Simulation summary

Within GGA-PBE, Zn substituting for Al in OsAl2 (I4/mmm) (under -1.6% of biaxial strain in the (001) plane, 1 in 32) is found to have a unit-cell edge length a of 3.133 Å, a c of 8.442 Å, an average bond length at the dopant site (14 nearest neighbors) of 2.800 Å and a volume change per atom of 0.018 %.